Computed values

formula & space group & functional & real part of the relative permittivity at 633 nm & optical dielectric constant (imaginary part, 633 nm) \\
\hline
UHg$_{2}$Cl$_{5}$ & I4/mmm & r2SCAN+rVV10 & 1.6 & 0.19 \\
Sc$_{3}$NbN$_{4}$ (scandium niobium nitride) & Cmmm & r2SCAN & -2.7 & 3.3 \\
Ta2CTe2 & P-3m1 & r2SCAN+rVV10 & 4.6 & 11 \\
intermetallic Hf$_{6}$RuZn$_{5}$ & Cmmm & r2SCAN & 3.2 & 26 \\